Calculations on a neutral N atom on Si's site in Cl-terminated Si(110) (1.25 nm² surface cell) with rev-vdW-DF2//r²SCAN+rVV10 (remark: r2SCAN+rVV10 missed its lab check; includes the strain of a crowded layer) yield a sixth-to-top-layer segregation energy, site Cl evolved as ½ Cl₂ (negative = favourable) of -1.20 eV.